BP (P63/mmc) was studied in PET-OMat-S (machine-learned potential), where its total energy per atom referenced to the zinc-blende (B3) structure equals 1236 meV per atom.
Within DFT (LDA), hexagonal ZnSe is found to have a total energy per atom referenced to the zinc-blende (B3) structure of 2.48 meV per atom.
HgS (P63/mmc) was studied in DFT-PBE (remark: doubtful: it includes the strain energy of another functional's geometry), where its total energy per atom referenced to the zinc-blende (B3) structure equals 257.8 meV per atom.
Within DFT-r2SCAN, wurtzite ZnS (wurtzite starting geometry) (remark: doubtful: it includes the strain energy of another functional's geometry) is found to have a total energy per atom referenced to the zinc-blende (B3) structure of 2.70 meV per atom.
Within GFN1-xTB (tight binding), 8H-SiC (P63mc) (started as P63mc (form 1)) is found to have a total energy per atom referenced to the zinc-blende (B3) structure of 10.71 meV per atom.
BN (Fmm2) was studied in GFN1-xTB (tight binding), where its total energy per atom referenced to the zinc-blende (B3) structure equals 116.5 meV per atom.
wurtzite InSb (wurtzite starting geometry) was studied in DFT (LDA) (remark: doubtful: it includes the strain energy of another functional's geometry), where its total energy per atom referenced to the zinc-blende (B3) structure equals 13.60 meV per atom.
Within rSCAN, CdSe (P63/mmc) is found to have a total energy per atom referenced to the zinc-blende (B3) structure of 143.9 meV per atom.
Within PET-OMat-S (machine-learned potential), CdTe (P63/mmc) is found to have a total energy per atom referenced to the zinc-blende (B3) structure of 213.4 meV per atom.